DFT results

With LAK on r2SCAN geometries, we obtain for a Ga atom (bonded to 4 O at 1.81 to 1.91 Å) in In-Ga-O in the amorphous phase (In:Ga at. ratio 1:2) (undefected host, quenched structure no. 5) (remark: such values missed their lab check; a learned potential made the glass) a nuclear quadrupole coupling constant C_Q of ⁷¹Ga of 23.7 MHz. With LAK on r2SCAN geometries, we obtain for a Ga atom (bonded to 4 O; 3.09 Å from the defect) at an O vacancy holding one H (charge +1; as H on metal; the missing O was bonded to 1 In, 1 Ga and 1 Zn; nearest metals Zn at 2.0 Å, Ga at 2.0 Å, In at 2.9 Å, Ga at 3.1 Å and Ga at 3.2 Å) in a-InGaZnO (In:Ga:Zn = 1:2:1) (remark: such values missed their lab check; a learned potential made the glass) a nuclear quadrupole coupling constant C_Q of ⁷¹Ga of 19.7 MHz. Calculations on a Ga atom (bonded to 4 O; 3.75 Å from the defect) at interstitial H (charge -1; as a hydroxyl; nearest metals Ga at 2.4 Å, Zn at 2.5 Å, Ga at 2.8 Å, In at 2.8 Å and Zn at 3.0 Å) in amorphous In-Ga-Zn oxide (In:Ga:Zn = 1:4:1) with HSE06 on r2SCAN geometries (remark: such values missed their lab check; a learned potential made the glass; metals trap two of the electrons, and in HSE06 such forms are almost never as stable as charge +1) yield a nuclear quadrupole coupling constant C_Q of ⁷¹Ga of 28.6 MHz. Calculations on a Ga atom (bonded to 5 O at 1.87 to 1.95 Å) in Ga-Zn-O in the amorphous phase (Ga:Zn at. ratio 5:1) (undefected host, quenched structure no. 7) with r2SCAN with semicore states (remark: such values missed their lab check; a learned potential made the glass) yield a nuclear quadrupole coupling constant C_Q of ⁷¹Ga of 25.9 MHz.